Compound, Symmetry, Case, Theory, Remark, "Relaxation energy (charge 0, from the geometry of charge -1) [eV]", "Huang Rhys factor (charge 0, from the geometry of charge -1)"
monoclinic HfO2, "P2_1/c, No. 14", "substitutional In on the Hf site, μ_tot(q = 0) = 1 μB, μ_tot(q = -1) = 0 μB", HISS, the same atoms are lower as another defect; from an extrapolated curve; such values missed their lab check, 1.31, 40